At the DFT-PBEsol level, BaHCl2 (P2/m, No. 10) shows a mean electron mass of 0.64 electron masses.
According to DFT (LDA), BaPdSiGe2 (I4mm, No. 107) has a density of states within about 0.2 eV of the Fermi level of 0.366 states/eV per atom.
At the PET-OMat-S (machine-learned potential) level, IrCu7 (Fm-3m, No. 225) shows a volume of 12.3 Å³ per atom.
According to HSE12, NaLaVO4 (P4/nmm, No. 129) (remark: not the ground state) has a volume of 12.7 Å³ per atom.
According to CAM-B3LYP, ordered Mg0.5Cd0.5Se (P-4m2, No. 115) has a theoretical smallest direct gap of 4.996 eV.
According to DFT-r2SCAN, ordered In0.125Ga0.5Al0.375Sb (R3m, No. 160) has a lattice constant a of 4.387 Å, a lattice constant c of 85.94 Å, a density of 5.038 g/cm³ and a mean distance to the nearest neighbour of 2.670 Å.
According to DFT-PBEsol, Li2YInSeS3 (Pm, No. 6) has an energy of formation of -1.37 eV per atom.
According to PET-OMAD-S (machine-learned potential), Sc3Cu2Zn3 (P-62m, No. 189) has an elastic constant C44 of 51.19 GPa, a Poisson's ratio (Hill average) of 0.324, a longitudinal speed of sound in a polycrystal of 4.793 km/s, a transverse speed of sound in a polycrystal of 2.444 km/s and an elastic Debye temperature of 318.9 K.